First-principles data

Formula; Symmetry; System; Theory; Surface energy [J m-2]
CrRh8; No. 139; (110) surface plane, 11.3 Å thick film; PBEsol; 2.71